HSE06 run on As2AuTi6 (P31m), neutral C interstitial, 27-atom host supercell, chemical potentials taken from the elemental phases (remark: doubtful: it includes the strain energy of another functional's geometry) finished: formation energy = 0.71 eV
r2SCAN+D3(BJ) run on AlC4Ge27 (Cm) finished: density of states within about 0.4 eV of the Fermi level = 0.111 states/eV per atom